DFT (r2SCAN) gives Cu<sub>2</sub>C<sub>2</sub>N<sub>3</sub>H<sub>2</sub>Cl<sub>2</sub> (Imma) a magnetic moment of 0.09 μB per atom. r2SCAN+U gives Cr<sub>2</sub>O<sub>7</sub>Y<sub>2</sub> (I4<sub>1</sub>/a) a magnetic moment of 0.36 μB per atom. r2SCAN+rVV10 gives Br<sub>6</sub>KRbTc (P-31c) a magnetic moment of 0.00 μB per atom. DFT (r2SCAN) gives VNiSi (Pnma) a magnetic moment of 0.00 μB per atom. DFT (r2SCAN) predicts that Hf<sub>10</sub>MnSb<sub>5</sub> (I422) has a magnetic moment of 0.00 μB per atom. r2SCAN+U gives B<sub>4</sub>Ga<sub>3</sub>O<sub>12</sub>Pu (C2) a magnetic moment of 0.25 μB per atom. r2SCAN+U predicts that BiCaCr<sub>2</sub>O<sub>6</sub> (Pmn2<sub>1</sub>) has a magnetic moment of 0.50 μB per atom. DFT (r2SCAN) gives LaSc2Ni9 (P63/mmc) a magnetic moment of 0.09 μB per atom. r2SCAN+rVV10 predicts that C<sub>16</sub>H<sub>24</sub>MnN<sub>6</sub>O<sub>10</sub>S<sub>4</sub> (P-1) has a magnetic moment of 0.08 μB per atom. DFT (r2SCAN) gives IrMn<sub>3</sub>Zr<sub>2</sub> (R-3m) a magnetic moment of 0.41 μB per atom. DFT (r2SCAN) predicts that Ge<sub>6</sub>Mn<sub>4</sub>Zr (Fmm2) has a magnetic moment of 0.00 μB per atom. r2SCAN+U predicts that Ce<sub>5</sub>Cl<sub>18</sub>Na<sub>3</sub> (P-6) has a magnetic moment of 0.12 μB per atom.